Calculations on a neutral N interstitial in Ga7AlN5P3 [Pm] (32-atom cell) with BEEF-vdW yield a computed ε(lowest unoccupied) − ε(highest occupied) of 0.000 eV.
With AM05, we obtain for a tin dopant on a copper site (site 3 of 3) in η2-AlCu (on 1 of 15 sublattice sites) an electronic DOS in a window of about ±0.4 eV centered on the Fermi energy of 0.253 states/eV per atom.
Calculations on the (101) facet of V₄Fe₅Al [P4/mmm, #123] (11.1-Å-thick slab) with r2SCAN (remark: doubtful) yield a surface energy per unit area of 2.85 J/m2.
Calculations on Mg₁₂Zn₂InGa₃ [P6̄, #174] with r2SCAN yield an average volume per atom of 19.9 Å^3/atom.
Calculations on CaZn2P2 [P-3m1] with r2SCAN yield a computed VBM–CBM gap of 1.12 eV.
In the lab, SnO2 (phase not stated) shows a band gap of 3.5 eV (approximate value, undoped n-type). With DD-RSH-CAM, we obtain for Mo substituting for Sn in pyrite-type SnO2 [Pa-3] (12.5% Mo) (remark: doubtful) a computed widest band gap in the vicinity of the Fermi level of 1.796 eV and a computed ε(lowest unoccupied) − ε(highest occupied) of 1.796 eV.
Calculations on In₄AsP₃S₄ [Cm, #8] with PBEsol yield a crystallographic density D_x of 5.143 g cm⁻³, a mean nearest-neighbour (NN) spacing of 2.498 Å, a unit-cell parameter a of 7.842 Å, a b-axis length of 7.451 Å, a unit-cell edge length c of 9.005 Å and a lattice parameter β (conventional cell) of 112.0 °.
With r2SCAN+rVV10+SOC, we obtain for the (110) facet of Hf₃ZrC₄ [P4/mmm, #123] (11.6-Å-thick slab) an electronic DOS in a window of about ±0.2 eV centered on the Fermi energy of 0.156 states/eV per atom.
Calculations on Mg3La4Zn [P4/mmm] with r2SCAN yield a unit-cell parameter a of 3.899 Å and a unit-cell edge length c of 15.90 Å.
Calculations on neutral rhodium on the manganese site in a sheet of RhMn₃Te₈ (36 atoms/cell) with r2SCAN yield a WF of 4.73 eV.
Calculations on a bismuth dopant on a zinc site (site 2 of 3) in Zn₃Mo₂O₉ [P2₁/m, #11] (on 1 of 6 sublattice sites) with HSE06 (remark: doubtful: differences from other cells or methods may come from unequal k-meshes, smearings or other settings) yield a maximum spin magnetic moment on a single atom of 0.203 μB.
Calculations on a neutral Sn vacancy (site 1 of 4) in Sn4Ge2STe5 [P3m1] (36-atom cell, from the pure elements) with r2SCAN yield an E_f of 0.28 eV.
With PBEsol+DMFT, we obtain for the (100) facet of Sc₅Fe [C2/m, #12] (15.3-Å-thick slab) a largest persistent d-electron local moment in the paramagnet of 0.249 μB, a largest instantaneous d-electron local moment of 1.720 μB and a QP mass enhancement of 1.058.
With PBEsol, we obtain for Rh₅Ni [P4/mmm, #123] a c33 of 407.6 GPa, a c44 of 199.1 GPa, a Hill-averaged Poisson ratio of 0.268, a longitudinal sound speed in the polycrystalline material of 6.355 km s⁻¹, a polycrystalline transverse sound velocity of 3.579 km s⁻¹ and a Debye temperature from elastic constants of 504.0 K.
Calculations on an ultrathin sheet of Hf₂S₃Se [Pm, #6] (thickness 1 layer) with GAM yield a m_h* (harmonic average over directions) of 0.245 mₑ.
Calculations on the (110) facet of Co₂Pt₃Cu [P4/mmm, #123] (7.6-Å-thick slab) with HSE06 yield a net magnetization of 0.97 μB per atom.